Calculated properties

When a surface Zr atom (bonded to 6 O, and to N of the adsorbate; 1.2 Å below the adsorbate-free surface's top heavy atom) beside the adsorbed product of the step O-H* + SiH(NMe2)3 → O-SiH(NMe2)2* + HNMe2 on hydroxylated monoclinic ZrO2(-111) surface (4.5 bridging OH/nm²) (coverage 0.75 per nm²) is calculated with r²SCAN+rVV10 (remark: the product may have lower forms), the shortest bond length Zr-O is 2.07 Å, the longest bond length Zr-O is 2.25 Å and the bond length Zr-N (to the adsorbate) is 2.50 Å.